Computed values

C$_{2}$ClNO (P$\bar{1}$) (at 1.5 GPa) was studied in HSE06+D3(BJ) (remark: without LO-TO splitting), where its highest optical phonon frequency at Γ equals 2371 cm-1.
PbPtSe (Pca2$_{1}$) (on the lattice of PtSnSe) was studied in rev-vdW-DF2, where its computed energy gap equals 0.00 eV.
Within HSE06+D3, β-copper(I) iodide (P$\bar{3}$m1) is found to have a computed energy gap of 2.94 eV. As measured, CuI (γ, zincblende, F-43m) has a band gap of 3.12 eV (0 K, direct).
Within PBEsol, AuIn4AlTe8 (P-42m) (on the lattice of AgIn4AlTe8) is found to have a computed smallest valence-to-conduction band gap at the same k-point of 0.304 eV.
Al$_{2}$CuIr (P$\bar{6}$m2) was studied in PBEsol, where its C$_{13}$ equals 118.1 GPa, its C$_{33}$ equals 301.0 GPa, its C$_{44}$ equals 67.50 GPa, its directionally averaged bare plasma frequency equals 6.569 eV, its ω$_{p}$ (basal plane) equals 5.738 eV and its unscreened plasma frequency along c equals 7.976 eV.
Within PBEsol on HSE06 bands+SOC, HfZrS4 (P-3m1) (remark: doubtful) is found to have a μ$_{h}$,ab (300 K) of 9.841 cm2/V·s.
Within HSE06, BiInRb$_{2}$I$_{6}$ (R3) (at 1 GPa) is found to have a volume of 45.8 A^3/atom.
GaZn$_{2}$SrSi (I4mm) (+2.4% uniaxial strain along [100], other dimensions held) was studied in MACE-MPA-0 (machine-learned potential), where its lowest optical phonon frequency at Γ (imaginary shown as negative) equals 54.36 cm-1.
Within GW (G0W0@PBE), InCl$_{2}$I (C2/m) is found to have a computed smallest valence-to-conduction band gap at the same k-point of 4.540 eV.
Within PBEsol, Na$_{2}$KH$_{2}$F (Amm2) is found to have an electron effective mass m* of 0.71 mₑ.
Zn$_{3}$RuFe$_{2}$ (P4/mmm) was studied in HSEsol (remark: doubtful: the cell isn't fully relaxed), where its computed energy gap equals 0.00 eV.
InPt$_{2}$Sc (I$\bar{4}$m2) was studied in PBEsol, where its E$_{f}$ equals -0.88 eV per atom.
AlCsSi (P$\bar{6}$m2) was studied in GAM, where its volume equals 33.1 A^3/atom.
Within HSE06, GaNi$_{2}$Pt (P4/mmm) is found to have a lowest optical phonon frequency at Γ (imaginary shown as negative) of 107.7 cm-1.
MgBeZn2Te4 (R3m) (-0.8% biaxial strain in the (10-10) plane) was studied in r²SCAN+D4, where its computed energy gap equals 2.27 eV.
Within r2SCAN, GaBP$_{2}$ (P$\bar{4}$m2) (at 4 GPa) is found to have a volume of 15.2 A^3/atom.